When SrAg₂GaSn(010) surface [Imm2] (slab thickness = 9.0 Å) is calculated with DFT-PBEsol, the vacuum work function is 3.73 eV. We ran DFT-HSE06 on Y₃C(11-20) surface [R-3m] (slab thickness = 3.5 Å) and found that its vacuum work function is 2.48 eV. We ran rev-vdW-DF2 on BaMgZn₂Ga₂(11-20) surface [P-3m1] (slab thickness = 4.4 Å) (remark: doubtful) and found that its vacuum work function is 3.85 eV. When Mo₃IrPt₂(100) surface [P2/m] (slab thickness = 14.6 Å) is calculated with r2SCAN+D3(BJ), the vacuum work function is 5.09 eV. We ran N12 on Ti₃CuZn₂(110) surface [P4/mmm] (slab thickness = 5.9 Å) and found that its vacuum work function is 3.53 eV. We ran DFT-HSE06 on neutral molybdenum on the tantalum site in a sheet of TaMoSe₄ (36 atoms/cell) and found that its vacuum work function is 5.68 eV. When Pt₅NiGeSi₂(010) surface [Amm2] (slab thickness = 5.8 Å) is calculated with DFT-r2SCAN, the vacuum work function is 5.21 eV. When La₂Y₃(11-20) surface [R-3m] (slab thickness = 5.4 Å) is calculated with HSE12, the vacuum work function is 2.81 eV. When a film, in (001) orientation, of ScZnIn₂ (t_film ≈ 7 Å, surface ∥ parent {0001}_hex, Hg replacing the outermost In) is calculated with DFT-HSE06 (remark: doubtful), the vacuum work function is 3.92 eV. We ran DFT-HSE06 on NbRuNiAl(110) surface [F-43m] (slab thickness = 6.4 Å) and found that its vacuum work function is 4.35 eV. When the (101) surface of Rh4CoAl5 [P4/mmm] (11.6 Å film) is calculated with r2SCAN+rVV10, the vacuum work function is 3.98 eV. When Pt₂B(10-11) surface [P6₃/mmc] (slab thickness = 9.8 Å) is calculated with DFT-r2SCAN, the vacuum work function is 5.21 eV. When Zr₄Zn₂S(100) surface [C2/m] (slab thickness = 4.4 Å) is calculated with DFT (LDA), the vacuum work function is 3.81 eV. When MgPtAs(110) surface [F-43m] (slab thickness = 12.8 Å) is calculated with vdW-DF3-opt2, the vacuum work function is 4.44 eV. When Ca₂Pd₂In₃(110) surface [C2/m] (slab thickness = 8.0 Å) is calculated with DFT-PBEsol, the vacuum work function is 3.23 eV. We ran DFT-r2SCAN on TiNi₄Al₅(101) surface [P4/mmm] (slab thickness = 11.2 Å) and found that its vacuum work function is 4.36 eV. When BaRh₂In(10-10) surface [R-3m] (slab thickness = 8.0 Å) is calculated with BEEF-vdW, the vacuum work function is 3.53 eV. We ran r2SCAN+rVV10 on Ba₄InO(001) surface [I4₁/a] (slab thickness = 13.5 Å) and found that its vacuum work function is 2.11 eV. When the (11-20) surface of MgSc2Se [R-3m] (9.0 Å film) is calculated with DFT-HSE06, the vacuum work function is 3.17 eV. When the (001) surface of ScAg2Zn [Cmcm] (9.2 Å film) is calculated with SG4, the vacuum work function is 4.08 eV. When CoNiSi(001) surface [Pnma] (slab thickness = 7.0 Å) is calculated with DFT-PBEsol, the vacuum work function is 4.70 eV. When Rb₂TcCl₂I₄(110) surface [C2/m] (slab thickness = 12.2 Å) is calculated with DFT-HSE06 (remark: doubtful: the run may have ended in a false, metastable or unconverged electronic or spin state), the vacuum work function is 5.70 eV. We ran DFT (LDA) on a two-dimensional structure of GeSbTe₃ (remark: doubtful) and found that its vacuum work function is 4.99 eV. When Mg₇In₂(11-20) surface [P-31m] (slab thickness = 5.5 Å) is calculated with DFT-PBEsol (remark: doubtful: the cells may differ in a second way, such as a distortion that only some of them made, so their differences needn't come from the stated change), the vacuum work function is 3.83 eV.